## In<sub>2</sub>SeS (P6<sub>3</sub>mc, #186), ultrathin sheet, 1 ML
PBE+D3(BJ) results
remark: doubtful
EA: 4.36 eV

## wurtzite ZnSe (P63mc), (10-10) surface, 13.8 Å film
rev-vdW-DF2 results
EA: 4.19 eV
measured: ZnSe (F-43m): electron affinity = 4.09 eV (approximate value)